RPBE predicts that a (112̄0) slab of trigonal NiZnGaBi (P3m1, no. 156) (4.1 Å film) has an E_vac − EF of 3.98 eV.
optB88-vdW predicts that a (101) slab of θ-Al₂Cu (I4/mcm, no. 140) (7.5 Å film) has an E_vac − EF of 4.51 eV.